First-principles data

At the r2SCAN+rVV10 level, LaInSnBi (Pmmm, No. 47) shows a compression modulus of 58 GPa. According to r²SCAN, In3Sn3Bi (P-1) has a N(EF) including spin-orbit coupling of 0.46 per eV per atom. According to r²SCAN, Ti₅Ir₆Cu (Immm, No. 71) has a partial DOS of Ti 3d states at EF per eV and Ti atom of 0.77, a partial DOS of Ir 5d states at EF per eV and Ir atom of 0.29 and a partial DOS of Cu 3d states at EF per eV and Cu atom of 0.16. According to r²SCAN, Ti5CuIn4 (P4/mmm) has an average Bader charge of Ti of 0.93 e, an average Bader charge of Cu of -1.28 e and an average Bader charge of In of -0.85 e. At the r²SCAN level, V₄FeNi₅ (P4/mmm, No. 123) shows a 3d orbital population per V atom (occupied states) of 4.0, a band center ε_3d − EF of occupied V states of -1.95 eV, a 3d orbital population per Fe atom (occupied states) of 6.7, a band center ε_3d − EF of occupied Fe states of -2.98 eV, a 3d orbital population per Ni atom (occupied states) of 8.8 and a band center ε_3d − EF of occupied Ni states of -2.47 eV. According to r²SCAN, ZrAgZnIn (Pmmm) has a reflectance at 450 nm of 45 %, a reflectance at 550 nm of 43 %, a reflectance at 633 nm of 41 % and a reflectance at 650 nm of 41 %. At the r²SCAN level, La₃ScSn₁₂ (P4/mmm, No. 123) shows a formation enthalpy of -0.47 eV per atom. At the r2SCAN+rVV10 level, BaAgTaSe4 (P21/m) shows a calculated E_gap of 1.91 eV. According to r²SCAN, TbNi₂Ge₂ (I4/mmm, No. 139) has an ε2^inter(0.5 eV) of 56, an ε2^inter(0.75 eV) of 31, an ε2^inter(1 eV) of 19, an ε2^inter(1.25 eV) of 12, an ε2^inter(1.5 eV) of 11 and an ε2^inter(2 eV) of 8.9. At the r2SCAN+rVV10 level, CsKTl₂Cl₄ (P2/m, No. 10) shows an energy separation between the two highest valence bands of 0.62 eV. According to r²SCAN, Hf2VGa2 (P4/mbm) has a D(EF) of 0.31 per eV per atom. At the r2SCAN+rVV10 level, PuSeI (Pmmn, No. 59) shows a total magnetic moment per atom of 0.00 μ_B/atom. According to r²SCAN, MgAgZn₃ (P2₁/m, No. 11) has a 4d orbital population per Ag atom (occupied states) of 9.9, a band center ε_4d − EF of occupied Ag states of -5.34 eV, a 3d orbital population per Zn atom (occupied states) of 10 and a band center ε_3d − EF of occupied Zn states of -7.82 eV. According to r²SCAN, KPt₂S₃ (R3̄m, No. 166) has a S quadrupolar coupling magnitude of 10.7 MHz and a highest nuclear quadrupole resonance frequency of sulfur of 5.47 MHz. According to r²SCAN, Ca5Rh12Ga7 (R-3m) has a dNN(Rh–Ga) of 2.48 Å, a dNN(Ca–Rh) of 3.05 Å and a dNN(Ca–Ga) of 3.22 Å. According to r²SCAN, Mg₂Ir₂Zn₃ (C2/m, No. 12) has a spectral position of the reflectivity minimum of 670 nm and a R_min at the reflectivity dip of 50 %.